low-cristobalite SiO2(101) carrying 4.9 single silanol (≡Si–OH) sites per nm², etch step (*O)SiF2(CH3) + HF(g) + NH3(g) → *OH + NH3(g) + SiF3(CH3)(g) (HF breaking the last Si-O back bond, with NH3 as the proton's relay), A_cell = 1.63 nm²; RPBE//r²SCAN+rVV10 (remark: not checked against measurements; a proton is already shared or passed in the adsorbed state); co-adsorption energy of both molecules before reaction (negative if bound): -1.00 eV
H-terminated Ge(100)-(2×1) (one H per dimer atom), etch step (*Ge)Ge(OH)3 + H2O(g) + NH3(g) → *GeH + Ge(OH)4(g) + NH3(g) (H2O breaking the last Ge-Ge back bond, with NH3 as the proton's relay; once the site has reacted with 2 H2O), A_cell = 1.28 nm²; HSE06-D3(BJ)//r²SCAN+rVV10 (remark: not checked against measurements); co-adsorption energy of both molecules before reaction (negative if bound): -1.02 eV